First-principles data

MACE-MPA-0 (machine-learned potential) predicts that the (010) surface of Nb2Co3Cu (Ama2) (8.2 Å film) has a surface energy of 2.19 J/m2.